Calculated properties

Compound & Symmetry & Case & observed & Method & Remark & Result \\
\hline
Mn3AlC & Pm-3m & - & ordered moment = 1.25 μB (perovskite type, for Mn) & WC & - & density of states within about 0.2 eV of the Fermi level 0.719 states/eV per atom; spin polarisation near the Fermi level -36.66 %; largest spin moment on one atom 1.234 μB \\
B2 nickel monoaluminide & Pm$\bar{3}$m, No. 221 & -2% uniaxial strain along [110] & - & WC & - & density of states within about 0.2 eV of the Fermi level 0.420 states/eV per atom; mean Fermi velocity 6.948 10⁵ m/s \\
PdAu & R-3m & -0.5% biaxial strain in the (0001) plane & - & PBE & - & density of states within about 0.2 eV of the Fermi level 0.632 states/eV per atom; mean Fermi velocity 5.192 10⁵ m/s \\
Cd2Zn3O5 & Immm & at 4 GPa & - & PBE+D3 & doubtful & density of states within about 0.2 eV of the Fermi level 0.055 states/eV per atom \\